Task: estimate the HSE06 result for K3OBr (space group P4/mbm).
Answer: calculated energy gap 2.14 eV

Q: What does WC give for a (100) slab of Al4Cu2Ag (space group I4mm) (4.1 Å film) (remark: doubtful: the cell's symmetry or starting geometry may have kept it from a lower structure)?
A: The work function Φ is 4.11 eV.

Q: What does Stillinger-Weber (force field) give for CdHg2Se2Te (space group Cmc21)?
A: The bulk modulus B is 49 GPa.

Task: estimate the PBEsol result for a neutral U monovacancy in rhombohedral CaUO4 (24-atom cell, from the pure elements).
Answer: energy of formation 21.95 eV

Task: estimate the r²SCAN result for an Ag-on-Zr substitution in ZrS3 (space group P2_1/m) (25% Ag) (remark: doubtful: the moment doesn't fit the electron count, so bands are partly filled on this k-mesh).
Answer: total spin magnetic moment of the cell 0.567 Bohr magnetons and largest on-site spin moment 0.109 Bohr magnetons

Q: What does LDA give for a 2D sheet of CaPS3 (space group R-3) (2 layers)?
A: The ionisation energy is 7.02 eV.

Task: estimate the r²SCAN result for a (10-10) slab of AlHf2B6 (space group P6/mmm) (13.9 Å film).
Answer: surface formation energy 3.37 J/m²

Q: What does HSE06 give for neutral Te on the Mo site (site 3 of 4) in RuMo2Te4 (space group P1) (28-atom cell)?
A: The calculated highest occupied to lowest unoccupied eigenvalue gap is 0.000 eV.

Task: estimate the LDA result for VHf2Se6 (space group R-3).
Answer: mean atomic volume 21.4 Å³ per atom

Task: estimate the HSE06 result for the (110) surface of Y5InAl4 (space group P4/mmm) (7.6 Å film).
Answer: DOS within ~0.2 eV of E_F 0.706 states/eV per atom

Task: estimate the r²SCAN result for an O-on-S substitution in In2S2Te (space group I4_1md) (1 in 12).
Answer: unit cell dimension a 7.590 Å, unit cell dimension c 10.90 Å, average distance from the impurity site to the 3 nearest atoms 2.110 Å and lattice volume change on a per-atom basis -2.614 %

Task: estimate the EAM (force field) result for CuTaTi (space group P4/nmm).
Answer: mean atomic volume 16.2 Å³ per atom

Task: estimate the PET-OMAD-S (machine-learned potential) result for an Al-on-Ge substitution in ZnCu2GeTe4 (space group I-4) (1 in 5).
Answer: energy of substitution -0.96 eV

Q: What does PBEsol give for a (100) slab of Sc3CAs (space group Cmcm) (7.1 Å film)?
A: The surface formation energy is 1.75 J/m².

Task: estimate the PBEsol result for a Cd-on-Ga substitution in Al3Ga2N5 (space group Imm2) (1 in 10).
Answer: energy of substitution 3.96 eV

Task: estimate the PBEsol result for Ir2In3 (space group P-3m1).
Answer: min. optical phonon freq. at Γ (imag. as negative) 90.75 1/cm

Q: What does MS0 give for a neutral Tl monovacancy in ZrCdTlF7 (space group Cmcm) (40-atom cell)?
A: The total spin magnetic moment of the cell is 0.999 Bohr magnetons and the largest on-site spin moment is 0.477 Bohr magnetons.

Q: What does PBEsol give for a (10-10) slab of SnZrHf (space group P-62m) (13.3 Å film)?
A: The calculated energy gap is 0.00 eV.

Q: What does BEEF-vdW give for NiCo5V2 (space group I4/mmm) (remark: doubtful: it includes the strain energy of another functional's geometry)?
A: The enthalpy of mixing ΔH_mix from the Pm-3m end members VCo3 and VNi3 is -19.26 meV/atom.

Task: estimate the r²SCAN result for Hf substituting for Sc (12-fold site) in Sc4O (space group Pm-3m) (1 in 32).
Answer: energy of substitution -0.02 eV

Task: estimate the MACE-MPA-0 (machine-learned potential) result for HfLi2Na2O4 (space group P-1).
Answer: mean atomic volume 12.4 Å³ per atom

Q: What does HSE06 give for Sr3Li4Si2N6 (space group C2/m)?
A: The calculated maximum bandgap in the neighbourhood of the Fermi energy is 3.214 eV and the calculated highest occupied to lowest unoccupied eigenvalue gap is 3.214 eV.

Task: estimate the HSE06 result for a (010) slab of Cd2Mg2S3Se (space group Cm) (10.3 Å film).
Answer: surface formation energy 0.43 J/m²

Task: estimate the r2SCAN+SOC result for a Cd-on-Au substitution in SnAuPd (space group I4mm) (1 in 9).
Answer: DOS within ~0.4 eV of E_F 0.370 states/eV per atom

Task: estimate the r²SCAN result for Pb8Cd2Te3SSe6 (space group Pm) (remark: doubtful).
Answer: electron effective mass 0.19 m0

Q: What does PBEsol give for Zn3Fe3Sc6B2C (space group C2/m)?
A: The ΔE_f is -0.30 eV per atom.

Task: estimate the rMS-RPBEl result for In substituting for Zn (site 1 of 2) in β-ZnP2 (space group P21/c) (1 in 8) (remark: doubtful: it includes the strain energy of another functional's geometry).
Answer: energy of substitution 1.36 eV

Q: What does r²SCAN give for a C-on-N substitution in willemite-II Si3N4 (1 in 16)?
A: The total spin magnetic moment of the cell is 0.999 Bohr magnetons and the largest on-site spin moment is 0.386 Bohr magnetons.

Q: What does rev-vdW-DF2 give for a sheet of SrBi2O4 (space group R-3m) (2 layers)?
A: The electron effective mass is 2.35 m0.

Task: estimate the N12 result for a Sb-on-Se substitution (4-fold site) in Cd3PbSe2Te2 (space group Cm) (1 in 8) (remark: doubtful: it includes the strain energy of another functional's geometry).
Answer: energy of substitution 1.58 eV

Task: estimate the MACE-MPA-0 (machine-learned potential) result for a (11-20) slab of CuIr4RuW2 (space group P3m1) (6.8 Å film).
Answer: surface formation energy 2.77 J/m²

Task: estimate the HSE12s result for a Sb-on-Sn substitution (site 2 of 3) in Sn7Ir5 (space group I4mm) (1 in 21).
Answer: DOS within ~0.4 eV of E_F 0.263 states/eV per atom